Computed values

Crystal & Space group & Theory & Result \\
\hline
ReWMo₂P₄I₄ & Pm, no. 6 & r2SCAN+D3(BJ) & mean distance from W to its 8 nearest neighbours 2.701 Å; mean distance from Re to its 8 nearest neighbours 2.697 Å \\
ZrW₃Te₈ & Pm, no. 6 & rVV10 & mean distance from W to its 8 nearest neighbours 2.864 Å \\